Simulation summary

Calculations on MoCl5 adsorbed on a full inhibitor layer of pinacolborane (bound by HBpin + H* → BC6H12O2* + H2; 2.8 per nm²), less one molecule per cell, on OH-terminated amorphous SiO2 (4.1 OH nm⁻²) (1.45 nm² cell) with transition-state theory on HSE06-D3(BJ)//r²SCAN+rVV10 (remark: not checked against measurements; one patch of a glass that a learned potential made; the slab has a lower form; with estimated vibrations) yield an Arrhenius parameter Ea of molecular desorption at 400 °C of 0.75 eV, a log10 k_des (k_des in s⁻¹) for desorption of the intact molecule at 250 °C of 9.3, a log10 k_des (k_des in s⁻¹) for desorption of the intact molecule at 400 °C of 10.9 and a log10 k_des (k_des in s⁻¹) for desorption of the intact molecule at 550 °C of 11.9.